Formula & Case & Theory & Remark & Result \\
\hline
Ru(0001), with a quarter layer of O in hcp hollows (2×2) & surface Ru atom (bonded to 9 Ru, and to 2 C of the adsorbate; 1.1 Å below the adsorbate-free surface's top heavy atom; one of 2 alike) beside intact adsorbed benzaldehyde, coverage 0.99 per nm² & RPBE ΔSCF on r2SCAN+rVV10 geometries & its lab check passed, but had no case like this; a bond of the surface opens & Ru 3d5/2 binding energy (referenced to the Fermi level, calibrated to one measured line) 279.60 eV; Ru 3d5/2 chemical shift referenced to the substrate's own Ru 3d5/2 line -0.40 eV \\
clean (110) surface of RuAl & surface Ru atom (bonded to H, 6 Al and 4 Ru, and to 2 C of the adsorbate; 0.2 Å above the adsorbate-free surface's top heavy atom) beside intact adsorbed acetylacetone (enol), coverage 1.00 per nm² & RPBE ΔSCF on r2SCAN+rVV10 geometries & its lab check passed, but had no case like this; its calibration, in a metal, may not carry over & Ru 3d5/2 binding energy (referenced to the Fermi level, calibrated to one measured line) 278.94 eV \\